## MgC$_2$ (magnesium carbide) [No. 136], (110) slab, 11.1 Å thick
DFT-LDA results
remark: doubtful: it includes the strain energy of another functional's geometry
surface energy: 0.9 J/m²

## Cd$_3$O$_2$S [No. 9]
DFT (PBEsol) results
remark: without LO-TO splitting
top zone-centre optical mode: 438 1/cm

## B$_4$CO$_4$ [No. 82], (110) slab, 4.0 Å thick
DFT (PBEsol) results
ionization potential: 7.5 eV

## ScHfAu4 [C2/m], (010) surface, 7.0 Å film
DFT (PBEsol) results
calculated energy band gap: 0.0 eV

## intermetallic Ti$_3$In$_2$, (10$\bar{1}$1)-cut slab, t$_{film}$ ≈ 8 Å, surface ∥ parent {411}_cubic
PBEsol+SOC results
net spin moment: 0.2 μB/atom

## ZnAg$_2$AsSe$_4$ [No. 82]
DFT (r2SCAN) results
volume per atom: 26 Å3/atom

## Zr4Ru3Rh [Amm2]
hybrid DFT (HSE06) results
E$_f$: -0.8 eV per atom

## YAgAl$_4$Ge$_2$ (yttrium silver aluminum germanide) [No. 166]
EV93 results
calculated energy band gap: 0.0 eV